Simulation summary

Formula & Space group & Theory & Result \\
\hline
ZnRhCo2Sc4 & R-3m & DFT (r2SCAN) & K$_{0}$ 102 GPa \\
In$_{2}$Ag$_{15}$Ca$_{2}$ & R$\bar{3}$m, no. 166 & DFT (r2SCAN) & CIELAB lightness L* 94; CIELAB a* -2; b* 7; CIELAB chroma 8 \\